DFT results

compound  symmetry  method  remark  K/G  speed of longitudinal sound waves [km s⁻¹]  shear-wave speed c_s [km s⁻¹]  average acoustic velocity [km s⁻¹]  θ_D [K]  minimum phonon thermal conductivity [W/m·K]
Mg5Al2Sb6  Pbam  r2SCAN+rVV10  metallic, and in good metals electrons carry most of the heat  4.09  3.69  1.59  1.79  181  0.44